First-principles data

Task: estimate the r2SCAN molecular dynamics result for the recoil ejection of SiH from the surface of Si$_{0.5}$Ge$_{0.5}$(100)-(2×1) with one H per dimer atom plus 1.6 additional O per nm² (single trajectory, 11.69 eV kick to the whole SiH group along the outward normal (2 Si-Ge and 1 Si-O surface bonds, Si 1.36 Å below the topmost atom), 1.22 nm² surface cell at 0 K).
Answer: force pulling the SiH back (at 6.11 fs) 4.41 eV/Å, force pulling the SiH back (at 12.92 fs) 6.11 eV/Å, force pulling the SiH back (at 19.96 fs) 4.47 eV/Å, force pulling the SiH back (at 30.08 fs) 3.05 eV/Å, force pulling the SiH back (at 42.14 fs) 1.55 eV/Å and force pulling the SiH back (at 56.86 fs) 1.21 eV/Å